[r²SCAN+rVV10 with HSE06 band edges] P63mc BeO(11-20) on F-43m GaN(110): valence offset (film less substrate) = -1.67 eV, conduction offset (film less substrate) = 4.92 eV
[r2SCAN] ScNiAl (Cmcm): formation energy = -0.6 eV/atom